Crystal	Symmetry	System	Method	Remark	Calculated widest DOS gap near the Fermi level EF [eV]	Calculated energy of the lowest unoccupied state relative to the highest occupied state [eV]	lab value
tungstia	Cmcm	neutral missing W atom (VW), 32-atom cell	SCAN	doubtful: the moment doesn't fit the electron count, so bands are partly filled on this k-mesh	2.195	0.000	undoped WO3 (phase not stated): band gap 2.6 eV (direct)